Formula, Symmetry, Functional, Result
Ta2OTe4Br10, No. 2, r2SCAN+rVV10, Ta 5d electron count per atom (filled states) 2.9; occupied Ta 5d band center relative to the valence band maximum -3.39 eV; O 2p electron count per atom (filled states) 4.7; occupied O 2p band center relative to the valence band maximum -4.70 eV; Te 5s electron count per atom (filled states) 1.9; occupied Te 5s band center relative to the valence band maximum -10.64 eV
ZnZr2Se4, Fd-3m, DFT-r2SCAN, heat of formation -1.31 eV atom⁻¹
Ba2Mn3Sb2O2, No. 139, DFT-r2SCAN, Ba 5p electron count per atom (filled states) 5.9; occupied Ba 5p band center relative to the Fermi level -13.80 eV; Mn 3d electron count per atom (filled states) 5.4; occupied Mn 3d band center relative to the Fermi level -4.04 eV; Sb 5s electron count per atom (filled states) 1.7; occupied Sb 5s band center relative to the Fermi level -10.16 eV
Sr8AgIn2, C2/m, DFT-r2SCAN, average volume per atom 40.8 Å^3/atom